At the r2SCAN molecular dynamics level, one impact of a neutral 25 eV Kr atom on Si(100)-2×1 fully covered by F-Si-Si-F dimers (incidence normal to the surface, impact site 0.1 Å from the uppermost Si atom, passing 0.59 Å from F sitting 1.5 Å above the top and 0.10 Å from Si sitting at the top, target at 0 K) (remark: one trajectory, not a mean) shows a kinetic energy of the atoms that stay (at the run's end, after 597 fs) of 4.23 eV, a gain in potential energy (at the run's end, after 597 fs) of 10.15 eV and an energy carried off by the damping that stands for the surrounding solid (at the run's end, after 597 fs) of 9.55 eV.
According to r2SCAN molecular dynamics, one impact of a neutral 50 eV Ar atom on bare germanium (100) with p(2×2) dimer buckling (0° incidence, line of flight 0.78 Å from Ge located 3.0 Å under the top and 1.28 Å from Ge located 4.4 Å under the top, surface temperature 0 K) (remark: one trajectory, not a mean) has a kinetic energy of the atoms that stay (at the run's end, after 692 fs) of 8.94 eV, a gain in potential energy (at the run's end, after 692 fs) of 19.49 eV and an energy carried off by the damping that stands for the surrounding solid (at the run's end, after 692 fs) of 20.70 eV.
According to r2SCAN molecular dynamics, one impact of a neutral 5 eV H atom on free monolayer of h-BN (incident along the normal, aimed at a point 0.1 Å from the highest B atom, on a line that passes 0.10 Å from B at the top and 1.38 Å from N at the top, slab at 0 K) (remark: one trajectory, not a mean) has a kinetic energy of the atoms that stay (at the run's end, after 77 fs) of 0.34 eV, a gain in potential energy (at the run's end, after 77 fs) of 0.39 eV and an energy carried off by the damping that stands for the surrounding solid (at the run's end, after 77 fs) of 0.00 eV.
At the r2SCAN molecular dynamics level, one impact of a neutral 50 eV Ar atom on F-exchanged β-Si₃N₄(0001) (6.0 NH₂ and 6.0 NH per nm², 4.0 NH₂→F exchanges per nm²) (normal incidence, impact line 1.43 Å from a F atom 0.2 Å below the top and 1.64 Å from a H atom 0.8 Å below the top, slab at 0 K) (remark: one trajectory, not a mean) shows a kinetic energy of the atoms that stay (at the run's end, after 316 fs) of 12.27 eV, a gain in potential energy (at the run's end, after 316 fs) of 18.79 eV and an energy carried off by the damping that stands for the surrounding solid (at the run's end, after 316 fs) of 19.52 eV.